| crystal | symmetry | functional | remark | result |
|---|---|---|---|---|
| ZrTi3Hg5 | I4mm | PBEsol | the magnetic order is undecided | net spin moment 0.0 μ_B/atom |
| Hg3Br2 | C2/m | r2SCAN+D4 | - | formation enthalpy -0.4 eV per atom |